DFT results

H3PO4-induced splitting of SiF3-OSiH3 (SiO2 model cluster) at its Si–O bond under aqueous conditions, 3 further explicit waters, etchant at 1 mol/L, associative path; LC-ωPBE-D3(BJ)/SMD//B3LYP-D4 (remark: this method missed its lab check; in ωB97M-V/SMD it lies below a neighboring minimum, so is no barrier from that side); free energy of the Si–O bond-forming transition state TS1 relative to the isolated reactants at 25 °C 26.1 kJ/mol; G(TS3, H transfer) − G(isolated reactants) at 25 °C 11.5 kJ/mol
aqueous cleavage of the Si-O bond of Si(CH3)(OH)2-OSiH3 (a cluster model of a low-k organosilicate) by water (helped by H2PO4⁻), 3 further explicit waters, etchant at 1 mol/L, associative path; ωB97M-V/C-PCM//B3LYP-D4 (remark: this method missed its lab check; in ωB97M-V/SMD it lies below a neighboring minimum, so is no barrier from that side); relative Gibbs energy of TS1 (Si-O bond forming and H transfer, 25 °C, separated reactants taken as zero) 65.8 kJ/mol; Gibbs free energy of TS2 (Si–O bond cleavage with H transfer) relative to the separated reactants at 25 °C 75.6 kJ/mol